First-principles data

TaLiO3 [Cmcm, #63] | PBEsol | a: 6.589 Å | cell length b: 7.527 Å | c-axis length: 5.635 Å
ZnCu2Y [Pnma, #62], (100) slab, 10.2 Å thick film | r²SCAN | surface energy: 1.47 J m-2
ZnCo2ScGe2 [P-3m1, #164], (11-20) slab, 7.9 Å thick film | r2SCAN-L (remark: doubtful: it includes the strain energy of another functional's geometry) | surface energy: 1.52 J m-2
AlIrFeNb [F-43m, #216], (110) slab, 4.3 Å thick film | optPBE-vdW | net magnetic moment μ: 0.25 Bohr magnetons per atom
SnV12Ge3 [Pmmm, #47] | HSE06 | average DOS within approximately ±0.4 eV of the Fermi level: 0.819 states/eV per atom
SnZrS2Se2 [Cm, #8], Ta incorporated on the Sn sublattice (5-fold site), 1 out of 4 | r²SCAN | a: 12.89 Å | cell length b: 7.528 Å | c-axis length: 7.567 Å | ⟨d⟩ from the doped site to its 5 NNs: 2.494 Å | volumetric strain based on volume per atom: -0.814 %
beta-cristobalite SiO2 [I-42d, #122], Be incorporated on the Si sublattice, 1 out of 16 | r2SCANh | calculated largest gap near EF: 5.130 eV | calculated gap between the highest occupied and lowest unoccupied levels: 1.895 eV | net spin magnetisation per cell: 2 μB | largest single-site spin moment (m_max): 0.406 μB; vs observed: undoped SiO2 (amorphous, fused silica): band gap = 9.0 eV (298 K)
SnAg5, (010) slab, roughly 9 Å in thickness, corresponding to a {110} face of the cubic parent | PBEsol | average DOS within approximately ±0.2 eV of the Fermi level: 0.259 states/eV per atom
Ir5Co4 [I4/mmm] | PBEsol+DMFT (remark: not the ground state) | max. long-lived d moment (PM state): 0.555 μB | largest instantaneous d-shell magnetic moment: 1.593 μB | effective mass enhancement: 1.547
Ga5Mg [C2/m, #12], (110) slab, 3.7 Å thick film | r²SCAN | calculated band-gap energy: 0.00 eV
Ga2Pt2Ba [P4/nmm, #129], neutral Pt vacancy (5-fold site), 30-atom host supercell, chemical potentials taken from the elemental phases | PET-MAD-S 1.6 (machine-learned potential) | formation energy: 1.88 eV
CoFe6, (11-20) slab, ~10 Å slab cut parallel to {321} of the cubic parent structure, with Mn occupying the outermost Fe sites | HSE12s | net magnetic moment μ: 2.98 Bohr magnetons per atom
AlCu2Ag [Pmmn, #59] | PBEsol | lowest ω_opt(Γ) (< 0 if imaginary): 100.3 cm⁻¹
Mo4W3Nb2 [P-3m1, #164], (11-20) slab, 8.9 Å thick film | HSE06 | work function Φ: 4.59 eV
Ga3Ti7Hf3Sb3 [P-62m, #189], In incorporated on the Sb sublattice, 1 out of 6 | PBEsol | average DOS within approximately ±0.4 eV of the Fermi level: 0.766 states/eV per atom
VAgAl2 [P4/mmm], neutral Ag-on-V antisite, 32-atom cell, from the pure elements | r2SCAN+D3(BJ)-ATM | formation energy: 1.14 eV